Simulation summary

Within DFT (PBEsol), the band of the O-H stretch of hydrogen-bonded OH bonded to Si (the higher in wavenumber of 2 such; one mode per cell) at the reacting site after the step Hf-O-H* + AlMe3 → Hf-O-AlMe2* + CH4 (earlier: HfCl4 binds at O-H and loses Cl as HCl, then H2O replaces the grafted group's Cl with OH, releasing HCl (three times)) on Q³ α-cristobalite SiO$_2$(101) surface (4.9 SiOH nm⁻²) (1.6 nm² cell) (remark: not checked against measurements; the product may have lower forms) is found to have a surface-normal component of the infrared intensity per cell of 130 km/mol.